Simulation summary

ZrMn₆AlSn₅ (space group No. 187), neutral Zr-on-Sn antisite defect (Zr_Sn) (site 1 of 4), cell size N_atoms = 39
functional: r²SCAN
remark: doubtful
net spin magnetization integrated over the cell: 41.05 μB

PtAgO2 (space group C2/m), Ir substituting for Pt, 1 in 6
functional: LDA
remark: doubtful
net spin magnetization integrated over the cell: 0.265 μB
largest on-site spin moment: 0.115 μB

InGa₃Al₃P₇ (space group No. 160), neutral Al vacancy defect (Vac_Al) (site 2 of 3), cell size N_atoms = 42
functional: LDA
remark: doubtful: the moment doesn't fit the electron count, so bands are partly filled on this k-mesh
net spin magnetization integrated over the cell: 1.375 μB
largest on-site spin moment: 0.317 μB

NaLi2InF6 (space group R3), neutral Li vacancy (site 2 of 2), 40-atom cell
functional: AM05
net spin magnetization integrated over the cell: 1 μB
largest on-site spin moment: 0.080 μB

zinc-blende TiC (space group F-43m), neutral Ti vacancy, 54-atom cell
functional: r²SCAN
remark: doubtful
net spin magnetization integrated over the cell: 2.001 μB

Co₅Ni₂Ga (space group No. 38), substitutional Pb impurity at the Ga site (Pb_Ga), site fraction 1/4
functional: r²SCAN
remark: doubtful
net spin magnetization integrated over the cell: 39.05 μB

2H-chromium disulfide, neutral S vacancy defect (Vac_S), cell size N_atoms = 24
functional: r2SCAN-L
remark: doubtful
net spin magnetization integrated over the cell: 4 μB
largest on-site spin moment: 1.675 μB

Mg2Sc3GaO8 (space group Cm), neutral Sc vacancy (site 3 of 3), 28-atom cell
functional: r²SCAN
net spin magnetization integrated over the cell: 3 μB
largest on-site spin moment: 0.670 μB

LiLa₂FeO₆ (space group No. 148), substitutional Ti impurity at the Fe site (Ti_Fe), site fraction 1/4
functional: PBEsol
remark: not the ground state; doubtful
net spin magnetization integrated over the cell: 9.94 μB

Mn3Fe3Ni (space group R3m), neutral Fe vacancy (next to 6 Fe, 5 Mn and 3 Ni), 28-atom cell
functional: HSE06
remark: doubtful
net spin magnetization integrated over the cell: 83.6 μB

alpha-Cs3Sb2Cl9 (space group P-3m1), Cd substituting for Sb, 25% Cd
functional: r²SCAN
remark: doubtful
net spin magnetization integrated over the cell: 0.334 μB
largest on-site spin moment: 0.037 μB

ScGeBiTe₄, substitutional Cl impurity at the Te site (Cl_Te) (next to 3 Bi) in a sheet, site fraction 1/16
functional: r²SCAN
net spin magnetization integrated over the cell: 1 μB
largest on-site spin moment: 0.097 μB

La₂MoO₆ (space group No. 14), neutral La vacancy defect (Vac_La), cell size N_atoms = 36
functional: r²SCAN
net spin magnetization integrated over the cell: 3 μB
largest on-site spin moment: 0.784 μB

scheelite-type barium molybdate, substitutional Na impurity at the Ba site (Na_Ba), site fraction 1/4
functional: LDA
net spin magnetization integrated over the cell: 0.955 μB
largest on-site spin moment: 0.059 μB

ZrVO₄ (space group No. 13), neutral H in an interstitial position (Hᵢ), cell size N_atoms = 24
functional: r2SCAN+D3(BJ)-ATM
net spin magnetization integrated over the cell: 5 μB
largest on-site spin moment: 1.440 μB

ZrTi₂Fe₃ (space group No. 123), substitutional Co impurity at the Fe site (Co_Fe) (next to 6 Fe, 4 Ti and 4 Zr), site fraction 1/12
functional: r²SCAN
remark: doubtful
net spin magnetization integrated over the cell: 6.504 μB